Computed values

## wurtzite AlN with Ca on 8.33% of the cation sites and Zr on 8.33% of the cation sites, (0001) film at +1% biaxial strain, one quasi-random Al40Ca4Zr4N48 cell, single domain
r2SCAN+rVV10 results
remark: not checked against measurements
elastic constant C11: 315 GPa
elastic constant C12: 129 GPa
elastic constant C13: 115 GPa
elastic constant C33: 266 GPa
elastic constant C44: 104 GPa

## In-substituted wurtzite AlN (33.3% cation-site substitution), (0001) monodomain film, in-plane biaxial strain -2%, a single quasi-random Al32In16N48 configuration
DFT (PBEsol) results
remark: not checked against measurements
elastic constant C11: 333 GPa
elastic constant C12: 148 GPa
elastic constant C13: 107 GPa
elastic constant C33: 359 GPa
elastic constant C44: 76 GPa

## (Zn, Hf)-codoped w-GaN with Zn on 12.5% and Hf on 12.5% of cation sites, zero stress, single Ga36Zn6Hf6N48 SQS, monodomain state
DFT-LDA results
remark: not checked against measurements
elastic constant C11: 316 GPa
elastic constant C12: 142 GPa
elastic constant C13: 120 GPa
elastic constant C33: 294 GPa
elastic constant C44: 80 GPa

## polar orthorhombic (Pca21) Hf0.5Zr0.5O2 with Ga on 12.5% of the cation sites and compensating vacancies on 3.12% of the O sites, (111) film at +2% biaxial strain, one quasi-random Hf14Zr14Ga4O62 cell, single domain, axis 1 the long one and 3 along the polarization as counted from fluorite
r2SCAN meta-GGA results
remark: not checked against measurements; the polar phase is strongly distorted
elastic constant C11: 245 GPa
elastic constant C22: 339 GPa
elastic constant C33: 345 GPa
elastic constant C23: 113 GPa
elastic constant C13: 61 GPa
elastic constant C12: 97 GPa

## B-substituted wurtzite Al0.75Sc0.25N (8.33% cation-site substitution), (0001) monodomain film, in-plane biaxial strain -1%, a single quasi-random Al32Sc12B4N48 configuration
r2SCAN+rVV10 results
remark: not checked against measurements
elastic constant C11: 313 GPa
elastic constant C12: 148 GPa
elastic constant C13: 126 GPa
elastic constant C33: 269 GPa
elastic constant C44: 95 GPa

## polar orthorhombic Hf0.5Zr0.5O2 with Ce substituting for 6.25% of the cations, single-domain (111) epitaxial film at 0% in-plane biaxial strain, single Hf15Zr15Ce2O64 SQS, 1 ∥ long axis, 3 ∥ polarization defined relative to the fluorite phase
DFT (PBEsol) results
remark: not checked against measurements
elastic constant C11: 365 GPa
elastic constant C22: 381 GPa
elastic constant C33: 371 GPa
elastic constant C23: 131 GPa
elastic constant C13: 117 GPa
elastic constant C12: 148 GPa

## polar o-Hf0.5Zr0.5O2 with 3.12% of the cations replaced by Ca and 1.56% of the O sites left vacant as compensation, single-domain (001) epitaxial film at +3% in-plane biaxial strain, single Zr16Hf15CaO63 SQS, 1 ∥ long axis, 3 ∥ polarization defined relative to the fluorite phase
DFT-LDA results
remark: not checked against measurements
elastic constant C11: 242 GPa
elastic constant C22: 348 GPa
elastic constant C33: 329 GPa
elastic constant C23: 106 GPa
elastic constant C13: 78 GPa
elastic constant C12: 67 GPa

## Lu-substituted wurtzite GaN (16.7% cation-site substitution), (0001) monodomain film, in-plane biaxial strain -2%, a single quasi-random Ga40Lu8N48 configuration
DFT-LDA results
remark: not checked against measurements
elastic constant C11: 327 GPa
elastic constant C12: 160 GPa
elastic constant C13: 128 GPa
elastic constant C33: 341 GPa
elastic constant C44: 71 GPa

## polar o-HfO2 with 3.12% of the cations replaced by Be and 1.56% of the O sites left vacant as compensation, single-domain (111) epitaxial film at 0% in-plane biaxial strain, single Hf31BeO63 SQS, 1 ∥ long axis, 3 ∥ polarization defined relative to the fluorite phase
r2SCAN meta-GGA results
remark: not checked against measurements
elastic constant C11: 354 GPa
elastic constant C22: 388 GPa
elastic constant C33: 377 GPa
elastic constant C23: 122 GPa
elastic constant C13: 103 GPa
elastic constant C12: 137 GPa

## polar orthorhombic (Pca21) ZrO2 with 6.25% Ce on the cation sites, the dopants filling adjacent cation planes in turn, normal to the b axis, unstressed Zr30Ce2O64 supercell, single-domain, long axis labelled 1, positive 3 along the polarization relative to the fluorite parent phase
DFT-LDA results
remark: not checked against measurements
elastic constant C11: 390 GPa
elastic constant C22: 387 GPa
elastic constant C33: 363 GPa
elastic constant C23: 134 GPa
elastic constant C13: 130 GPa
elastic constant C12: 165 GPa

## polar orthorhombic (Pca21) ZrO2 with Se on 6.25% of the anion sites, stress-free, Zr32O60Se4 cell, single domain, axis 1 the long one and 3 along the polarization as counted from fluorite
DFT-LDA results
remark: not checked against measurements
elastic constant C11: 375 GPa
elastic constant C22: 360 GPa
elastic constant C33: 284 GPa
elastic constant C23: 118 GPa
elastic constant C13: 120 GPa
elastic constant C12: 158 GPa

## Al0.67Sc0.33N in the wurtzite structure with 4.17% C and 4.17% O anion substitution, zero stress, single Al32Sc16C2N44O2 SQS, monodomain state
r2SCAN+rVV10 results
remark: not checked against measurements
elastic constant C11: 310 GPa
elastic constant C12: 156 GPa
elastic constant C13: 130 GPa
elastic constant C33: 211 GPa
elastic constant C44: 105 GPa